Simulation summary

crystal & case & functional & remark & result \\
\hline
formation of CH3COOH and SiF2(OH)(OCH3) from CH3C(O)OOH and SiF2(OH)(CH3) in aqueous solution & 1 mol dm⁻³ in pure water, undissociated forms, no explicit solvent & ωB97M-V/SMD//B3LYP-D4 & checked against only a few measurements & G(products) − G(reactants) at 25 °C -318.4 kJ/mol; electronic energy change of the reaction -325.6 kJ/mol \\
single Zr atom on Se-deficient freestanding monolayer 1H-MoSe2, one Se atom removed from the top surface & - & rev-vdW-DF2 on r2SCAN+rVV10 geometries & the same calculation in r2SCAN+rVV10 missed its lab check & adsorption energy at the most stable site, relative to the isolated atom (positive = bound) 6.90 eV; ΔE at the most stable site, relative to an adatom on the defect-free sheet -4.33 eV \\
amorphous-phase In2O3 & In atom (with a share of the trapped electrons; neighbours O at 2.12, 2.13, 2.19 and 2.38 Å; nearest metal In at 2.77 Å; 4.03 Å from the defect) at interstitial H (charge -1; as a hydroxyl; nearest metals In at 2.7 Å, In at 2.8 Å, In at 2.9 Å, In at 3.2 Å and In at 3.7 Å) & r²SCAN & a learned potential made the glass; metals trap two of the electrons, and in HSE06 such forms are almost never as stable as charge +1 & defect-induced increase in the s-electron population of the atom's sphere 0.10 \\
interstitial H in the Si3N4/Si(111) interface region & 4.1 Å from interface 2 into the Si, q = +1: bonded to 2 Si, q = -1: bonded to 1 Si & TASK & one site in one model; its depth differs with its charge; the same calculation in HSE06 missed its lab check & Hubbard U of the defect level, U_eff, with q = 0 as the middle charge state 0.21 eV \\